DFT results

Sn-alloyed anatase TiO2 with 5 Sn on the Ti sublattice per 8 formula units (space group P2, single quasi-random configuration, relaxed stress-free cell) was studied in PBEsol (remark: not checked against measurements), where its lowest zone-center optical phonon (24-atom cell, no LO-TO splitting) equals 52 cm-1 and its highest zone-center optical phonon (24-atom cell, no LO-TO splitting) equals 775 cm-1.
An O atom (bonded to 2 H, and to Al of the surface) of intact adsorbed H2O on Al(111) (clean surface) (adsorption density 0.91 nm⁻²) was studied in r²SCAN on r²SCAN+rVV10 geometries, where its Bader charge of O (ground state) equals -1.38 e, its Bader charge of O (with the core hole, counting its charge) equals -1.12 e and its adsorbate's gain of Bader electrons with the core hole (which overstates the charge transfer) equals 0.69.
cyclo[C(CCH)CHCHCHCHCH] adsorbed on Mo(110) precovered with 10.7 O per nm² (slab area 1.12 × 10⁻¹⁴ cm² per cell) was studied in r²SCAN+rVV10//rev-vdW-DF2 (remark: the same calculation in rev-vdW-DF2 missed its lab check on clean surfaces; the layer rearranges into a higher form than its reference, and a lower one may exist; the layer has a lower arrangement that the search missed), where its adsorption energy (negative if bound) equals -4.01 eV and its change in adsorption energy from the clean surface (positive if weaker) equals 2.11 eV.
Within r2SCAN, an O atom (bonded to 3 In and 1 Ga; 3.29 Å from the defect) at interstitial H (charge +1; as a hydroxyl; nearest metals Zn at 2.4 Å, Zn at 2.5 Å, In at 2.7 Å, Ga at 2.7 Å and Zn at 2.8 Å) in amorphous InGaZnO4 generated with a cooling rate of 3 K/ps (remark: such values missed their lab check; a learned potential made the glass; includes a lasting rearrangement of the glass) is found to have a quadrupole coupling C_Q of ¹⁷O of -2.64 MHz and a field-gradient asymmetry η of 0.21.
An interstitial carbon atom in cubic Ta in Im-3m, no. 229 was studied in PBEsol (remark: not checked against measurements), where its formation energy relative to that of C's most stable site equals 0.00 eV.
Within scalar-relativistic Hartree-Fock, an isolated neutral Ne–In atom pair (lowest state identified, atoms colliding head-on, vs. initial relative kinetic energy) (remark: not checked against measurements) is found to have a distance of closest approach (at 1000 eV) of 0.496 Å and a distance of closest approach (at 3000 eV) of 0.3261 Å.
Slip by 1/3[-1-123] on (11-22) in Si in P63/mmc (between atomic planes 1.23 Å apart) was studied in LDA on r²SCAN geometries (remark: not checked against measurements), where its unstable stacking fault energy (relaxed only along the normal) equals 2344 mJ/m².
Within r²SCAN+rVV10, a short-circuited SrRuO3/PbTiO3/SrRuO3 (001) capacitor with a tetragonal P4mm film and SrO-terminated electrodes (17 cation planes thick, ending in TiO2, cubic perovskite SrRuO3 strained to fit the film, abrupt single-domain model, at the interface that the polarization points away from) (remark: not checked against measurements) is found to have an areal density of contacts from the film's Ti to the electrode's Sr of 26.6 per nm², a shortest length of contacts from the film's Ti to the electrode's Sr of 3.36 Å, a mean length of contacts from the film's Ti to the electrode's Sr of 3.36 Å, an areal density of contacts from the film's Pb to the electrode's Sr of 6.6 per nm², a shortest length of contacts from the film's Pb to the electrode's Sr of 3.98 Å and a mean length of contacts from the film's Pb to the electrode's Sr of 3.98 Å.
An interstitial copper atom in monoclinic HfO2 in P21/c, no. 14 (μ_tot(q = +2) = 1 μB, μ_tot(q = +1) = 0 μB) was studied in HISS (remark: one vibration describes it poorly; such values missed their lab check), where its Huang Rhys factor (charge +2, from the geometry of charge +1) equals 84, its effective phonon energy (charge +2, along the +2/+1 configuration coordinate) equals 22 meV, its Huang Rhys factor (charge +1, from the geometry of charge +2) equals 81, its effective phonon energy (charge +1, along the +2/+1 configuration coordinate) equals 17 meV and its emission width at 0 K (electron capture at charge +2) equals 0.42 eV.
Within rev-vdW-DF2//r²SCAN+rVV10, the reaction WCl5 → WCl4* + Cl* (dissociative adsorption) on bare Ru(0001) (1.01 nm² cell) (remark: r2SCAN+rVV10 missed its lab check on barriers; other bonds change too) is found to have a reverse barrier of 0.84 eV.
Within PBEsol, the asymmetric 50.1° grain boundary (2 -3 0)/(-2 8 -7) (Σ39) in fluorite NiSi2 (remark: not checked against measurements; a lower structure may exist; may depend on the cell's size) is found to have a grain boundary energy of 1.07 J/m².
the reaction Ta(N(CH3)2)2N* + H* → Ta(N(CH3)2)N* + HN(CH3)2* on N-terminated ε-TaN(10-11) was studied in r²SCAN+rVV10//rev-vdW-DF2 (remark: the same calculation in rev-vdW-DF2 missed its lab check; the saddle is only one stage's, and another may be higher; DFT didn't follow the whole path), where its activation barrier from the separately adsorbed reactants equals 2.39 eV.
the aqueous cleavage of the Si-N bond of Si(OH)3-N(SiH3)2 (a cluster model of silicon nitride) by water (helped by NH4⁺) (1 M etchant, 3 more waters treated explicitly, associative channel) was studied in LC-ωPBE-D3(BJ)/SMD//B3LYP-D4 (remark: this method missed its lab check), where its Gibbs energy of the reactant complex relative to the separated reactants (25 °C) equals 22.7 kJ/mol, its Gibbs energy of the first transition state relative to the separated reactants (Si-O forms and H transfer, 25 °C) equals 98.8 kJ/mol, its Gibbs energy of the intermediate relative to the separated reactants (adduct, 25 °C) equals 92.8 kJ/mol and its Gibbs energy of the product complex relative to the separated reactants (25 °C) equals 3.3 kJ/mol.
Within ωB97M-V/SMD//B3LYP-D4, the third transition state in the aqueous cleavage of the Al-O bond of Al(OH)2(H2O)-OSi(OH)3 (a cluster model of a silicate of Al) by HF2⁻ (3 further explicit waters, etchant at 1 mol/L, a path on which the metal first binds the new group; at this point: 3 H transfers) is found to have a Al-O Wiberg bond order (bond to the leaving group) of 0.41, an intrinsic atomic orbital charge on the central Al of 1.50 e and an intrinsic atomic orbital charge on the leaving O of -1.04 e.
Bis(ethylcyclopentadienyl)ruthenium adsorbed on a full inhibitor layer of acetylacetone (enol) (bound by Hacac → C5H7O2* + H*; 0.7 per nm²) on amorphous SiO2 with 4.1 OH per nm² (1.45 nm² cell) was studied in optB88-vdW//r²SCAN+rVV10 (remark: not checked against measurements; one patch of a glass that a learned potential made; the slab has a lower form), where its molecular adsorption energy (negative if bound) equals -1.35 eV.
An interstitial copper atom in diamond-cubic Ge (defect charge of +1) was studied in HSE06 (remark: rough, as an atom is too loosely held to be harmonic; rough, as it relaxed to another structure than r2SCAN's; that move may be an artifact of one k-point), where its on-site force constant of Cu (softest direction) equals 2.0 eV/Å², its on-site force constant of Cu (intermediate direction) equals 2.0 eV/Å² and its on-site force constant of Cu (stiffest direction) equals 2.7 eV/Å².
A Si atom (bonded to 1 H at 1.48 Å and 3 Si at 2.34 to 2.40 Å; 0.6 Å into the Si from the interface) in a stack of HfO2 on (001) silicon was studied in HSE06 ΔSCF (remark: atoms' shifts narrowly missed their lab check; one small model of the interface; the frozen core made Si's shifts 12% too large in test molecules), where its core-level Si 2p binding-energy shift (relative to the mean line inside the Si) equals 0.00 eV.
Within r²SCAN+rVV10 on r²SCAN geometries, an extra Ru atom in amorphous SiBCN with 8% H (charge 0, mean over cells) (remark: not checked against measurements; the glass is a bond-switching model; the guest binds to a flaw of the glass in some cells; a saddle is unconfirmed; may be too low, as a lower state was found; an electronic state is unsure) is found to have a barrier to migrate 10 Å from its lowest site of 4.05 eV.
Within optB88-vdW//rev-vdW-DF2, hydrogen transfer from adsorbed CH3CHCH to the Si-terminated (10-11) surface of hexagonal MoSi2 to form adsorbed CH2CHCH (remark: not checked against measurements) is found to have a reaction energy (each species adsorbed separately) of 0.00 eV.
gaseous Ga(NCO) (name: (isocyanato)gallium) was studied in ωB97M-V//ωB97X-D3(BJ), where its Ga 4p share of the extra electron's orbital in the relaxed anion equals 96 % and its root-mean-square radius of the extra electron's orbital in the relaxed anion equals 2.7 Å.
The reaction Cl* + Si2H6 → H* + SiH2(SiH3)Cl on Cl/Si0.5Ge0.5(100)-(2×1) (two Cl per dimer, one on each atom) (1.22 nm² of surface per supercell) was studied in ωB97M-V//r²SCAN+rVV10 (remark: r2SCAN+rVV10 missed its lab check on barriers; a lower path may exist; a lower, reacted state exists; one random arrangement of the alloy), where its activation barrier (from the adsorbed state) equals 1.51 eV.
Within r²SCAN+rVV10, one Kr atom on free-standing monolayer h-BN with a triangular nine-atom hole (six B and three N) whose 9 rim atoms each carry one H (TS geometry for crossing the membrane) is found to have a calculated gap between the filled and empty levels at Γ (in a periodic sheet of 96 atoms) of 4.96 eV.
The exchange of a solute Nb atom with a neighboring Rh vacancy in cubic Rh in Fm-3m, no. 225 (jump vector (0, 0.5, 0.5) in fractional coordinates, jump length 2.69 Å) was studied in LAK + a wind-force scattering model (remark: the same calculation in r2SCAN missed its lab check; its sign is often wrong in transition metals), where its electron-wind coefficient K, the wind's effective charge times the resistivity (negative if pushed along the electron flow) (current along the jump) equals 93 μΩ cm.
Within r2SCAN, Ru on Ta's site in amorphous TaB2 (mean over sites) (remark: a learned potential made the glass) is found to have a Bader charge of Ru of -0.06 e, a Bader volume of Ru of 14.6 Å³, a magnetic moment of Ru of 0.0 μB and a distance from Ru to its nearest atom of 2.13 Å.